DFT results

molybdenum disilicide, step running along the [001] direction on the (110) facet, C11b structure, unreconstructed, one layer high, from the vicinal (320) surface with terraces 11.3 Å wide by DFT-PBEsol (remark: the same calculation in r2SCAN+rVV10 missed its lab check) -> formation energy per step-edge period 1257 meV, formation energy per unit length of step edge 160.7 meV/Å
Rh (Fm-3m), B step (close-packed, with a triangular microfacet) on the (111) surface, unreconstructed, one layer high, from the vicinal (553) surface with terraces 10.0 Å wide by RPBE on rescaled PBEsol geometries (remark: the same calculation in r2SCAN+rVV10 missed its lab check) -> formation energy per step-edge period 404 meV, formation energy per unit length of step edge 148.5 meV/Å